Calculated properties

orthorhombic LuTiF$_6$ (space group Immm) by HSE → computed E$_{gap}$ 3.12 eV